Calculated properties

crystal	symmetry	system	functional	ionisation energy [eV]
SrI2	R-3m	sheet, 1 layer	HISS	7.98
FeAl3(0 0 1) surface	P42/mnm	12.6 Å slab	HSEsol	4.06
Al6PAs5(1 0 0) surface	C2	6.0 Å slab	r2SCAN+D3(BJ)	5.71
Sr4PbSe5	I4/m	(100) surface, 14.7 Å film	BEEF-vdW	4.58
ordered Si0.5Ge0.5(0 1 0) surface	P21/m	H-passivated thin film, t = 5.9 Å	r2SCAN	4.84
HfO2(0 1 0) surface	C2/m	11.8 Å slab	WC	6.48
Cd2HgSSe2(11-20) surface	P3m1	10.6 Å slab	r2SCAN+SOC	5.78
AcOCl	P4/nmm	(100) surface, 6.3 Å film	optPBE-vdW	5.17
PtTe2	P63mc	sheet, 1 layer	rev-vdW-DF2	4.70
PtS2	P63mc	nanosheet, 1L	sX-LDA	6.97
ordered HfS1.5Se0.5	Pm	nanosheet, 2 layers thick	rVV10	6.12
Sc2Te3(0 1 0) surface	P21/m	6.1 Å slab	MS1	5.24